Within M06-SX, Te substituting for As (site 2 of 4) in Al3B3As4Sb2 in P3m1 (1 in 12) (remark: doubtful: the moment doesn't fit the electron count, so bands are partly filled on this k-mesh) is found to have a calculated gap between filled and empty levels of 0.000 eV, a net spin moment of the cell of 1.5 μB and a largest spin moment on one atom of 0.124 μB.

Within r2SCAN meta-GGA, the Co2TaTi (110) surface in P4/mmm, tetragonal (4.0 Å slab) is found to have a surface energy of 2.30 J/m2.